DFT results

crystal, symmetry, case, method, surface energy [J/m2]
CaCuSi2, Cmcm, (110) surface, DFT-r2SCAN, 0.86
Ti7Ni6, R-3m, (20-25) facet, DFT-r2SCAN, 2.29
Nb5Bi, P42/mmc, (100) surface, DFT-r2SCAN, 1.95
Ni7PdSi8, P-1, "(10-1) facet, no spin", DFT-r2SCAN, 1.82
Ti2ON2, P1, (010) facet, r2SCAN+rVV10, 1.66
Pd5B, P21/c, (11-2) facet, DFT-r2SCAN, 1.68
BaLu2Te4, Pnma, (101) facet, DFT-r2SCAN, 0.60
Ti3ZnO, P4/mbm, (100) facet, DFT-PBEsol, 2.16